Calculated properties

At the r2SCAN level, a complex of a substitutional Sc impurity at the Si site and a substitutional Cl impurity at the C site in 4H-SiC in P63mc, No. 186 (4H polytype, charge 0, on the C site with 4 Si at 1.89 Å and the Si site with 4 C at 1.88 to 1.89 Å) (remark: such values missed their lab check) shows an initial-state C 1s core-level shift ΔEB with respect to the perfect crystal for the atom at 4.2 Å from the defect centre of 0.49 eV.